First-principles data

SnSi7C2 (No. 8), biaxially strained by -1.6% in the (001) plane | MACE-MPA-0 (machine-learned potential) | V/N: 16.9 Å³ per atom